DFT results

* dissociative ionization of gas-phase CHF2CHF2 by electron impact to give CHF2CHF⁺ + F + 2e⁻, parent molecule: 1,1,2,2-tetrafluoroethane: r2SCAN-D4//ωB97X-D3(BJ) thermodynamic threshold (T = 0 K) 14.32 eV
* an interstitial O2 molecule in amorphous In-Ga-Zn oxide (In:Ga:Zn = 3:1:1), at a site beside a void where it rests at charge 0 as a triplet O2 molecule, with O bonded to no metal, and O bonded to no metal: DFT (r2SCAN) (remark: a learned potential made the glass; not checked against measurements, and a related check on crystals missed; one site in one model; includes a lasting rearrangement of the glass) effective U of the defect 0.10 eV
* Ba1 Cd1 Ge1 (space group P63/mmc, hexagonal), after r2SCAN structural relaxation: LAK + Boltzmann transport with a constant mean free path (remark: not checked against measurements; its Fermi surface is small, so slight doping could change this greatly) transverse orbital magnetoresistance Δρ/ρ at Bλ = 100 T nm (averaged over three axes) 3.2 %, transverse orbital magnetoresistance Δρ/ρ at Bλ = 1000 T nm (averaged over three axes) 190 %, relative resistivity change from orbital motion in a longitudinal magnetic field, averaged over three axes at Bℓ = 100 T nm 0.14 %, relative resistivity change from orbital motion in a longitudinal magnetic field, averaged over three axes at Bℓ = 1000 T nm 2.4 %
* SF2⁻(g) → SF(g) + F⁻(g): ωB97M-V//ωB97X-D3(BJ) (remark: not checked against measurements) 0 K dissociation energy 1.98 eV
* gas-phase reaction Si2H6 → SiH(SiH3) + H2: ωB97M-V//PBE0-D3(BJ) (remark: this method missed its lab check; the saddle lies below the separated products) single-step enthalpy barrier at 298 K 208.9 kJ/mol, G_TS − G_reactants at 298 K and 1 bar, single step 203 kJ/mol, G_TS − G_reactants at 500 K and 1 bar, single step 199 kJ/mol, G_TS − G_reactants at 700 K and 1 bar, single step 195 kJ/mol
* amorphous InGaZnO4 (a-InGaZnO4), O atom (neighbours Ga at 1.91 Å (which has 4 O), Zn at 1.93 Å (4 O), Zn at 2.13 Å (4 O), In at 2.18 Å (3 O); 2.52 Å from the defect) at an O vacancy (charge 0; the missing O was bonded to 3 In and 1 Zn; nearest metals In at 1.3 Å, In at 2.1 Å, Zn at 2.2 Å, In at 2.9 Å and Ga at 3.0 Å): LAK on r2SCAN geometries (remark: such values missed their lab check; a learned potential made the glass) ¹⁷O quadrupolar coupling constant C_Q 2.03 MHz, EFG tensor asymmetry 0.67
* the gas-phase dissociative electron attachment e⁻ + AlH2(OEt) → AlH2⁻ + OEt: ωB97M-V//ωB97X-D3(BJ) (remark: not checked against measurements; a structure keeps a stray imaginary mode) thermodynamic threshold (T = 0 K) 3.83 eV
* gaseous RuO2(OH), name: hydroxodioxoruthenium: ωB97M-V//ωB97X-D3(BJ) (remark: not checked against measurements) adiabatic ionization energy 10.14 eV, vertical first electron affinity 2.53 eV, AEA 2.93 eV, VDE (anion) 3.17 eV